First-principles data

DFT-PBEsol predicts that the (001) surface of tetragonal CoBe3O (P-4m2, no. 115) (spin-paired calculation) has a γ_surf of 1.85 J/m2.

DFT-r2SCAN gives the (11-20) surface of trigonal ZrNb3Mn6Si2 (P3m1, no. 156) a γ_surf of 2.03 J/m2.

DFT-r2SCAN gives the (10-11) surface of NaBaAsO4 (P3m1) a γ_surf of 0.61 J/m2.

r²SCAN+U gives the (51-2) surface of monoclinic La5Cr5O14 (C2, no. 5) a γ_surf of 1.38 J/m2.

DFT-r2SCAN predicts that the (111) surface of cubic BaPd4Sn12 (Im-3, no. 204) has a γ_surf of 0.69 J/m2.

r²SCAN+U gives the (010) surface of double perovskite Ca2FeOsO6 (P2_1/c, no. 14) a γ_surf of 1.41 J/m2.

r²SCAN+U predicts that the (11-1) surface of monoclinic Mn3PdF8 (P2, no. 3) has a γ_surf of 0.60 J/m2.

DFT-PBEsol gives the (0001) surface of TiNb3VTe2Se6 (P63/mmc) (another cut) a γ_surf of 0.78 J/m2.

DFT-r2SCAN gives the (01-12) surface of trigonal CaTi2CN2 (P-3m1, no. 164) a γ_surf of 1.08 J/m2.

DFT-r2SCAN gives the (110) surface of tetragonal Na4CdOF4 (P4_2/m, no. 84) a γ_surf of 0.52 J/m2.

DFT-PBEsol predicts that the (110) surface of monoclinic LaMoN3 (C2/c, no. 15) has a γ_surf of 0.80 J/m2.

DFT-r2SCAN gives the (10-1) surface of Hf4CrNi3As4 (Pm) a γ_surf of 1.68 J/m2.

r²SCAN+rVV10 gives the (331) surface of cubic Ba2HgIrO6 (Fm-3m, no. 225) a γ_surf of 0.98 J/m2.

DFT-r2SCAN predicts that the (112) surface of CuMn2WN4 (I-4) has a γ_surf of 1.31 J/m2.

DFT-r2SCAN predicts that the (0001) surface of rhombohedral Mg2Mn3O8 (R-3m, no. 166) has a γ_surf of 0.97 J/m2.

DFT-r2SCAN gives the (001) surface of monoclinic BaCaCrF7 (P2/c, no. 13) a γ_surf of 0.36 J/m2.

DFT-r2SCAN predicts that the (110) surface of cubic Ta6IrAu (Pm-3, no. 200) has a γ_surf of 3.04 J/m2.

DFT-r2SCAN gives the (0001) surface of trigonal Li3ScP2 (P-3m1, no. 164) a γ_surf of 0.64 J/m2.

DFT-r2SCAN gives the (021) surface of orthorhombic Cr2FeP3 (Pnma, no. 62) a γ_surf of 1.67 J/m2.

DFT-r2SCAN gives the (201) surface of tetragonal Ti4MnIn3 (P4/mmm, no. 123) a γ_surf of 1.27 J/m2.

DFT-r2SCAN predicts that the (001) surface of monoclinic Mn2O(PO4) (C2/c, no. 15) has a γ_surf of 0.77 J/m2.

DFT-r2SCAN predicts that the (001) surface of tetragonal Co3Ga (P4/mmm, no. 123) has a γ_surf of 1.90 J/m2.

r²SCAN+U predicts that the (102) surface of BaYCuFeO5 (P4mm) has a γ_surf of 1.11 J/m2.

r²SCAN+rVV10 predicts that the (110) surface of anti-Ruddlesden–Popper Ba4As2O (I4/mmm) has a γ_surf of 0.56 J/m2.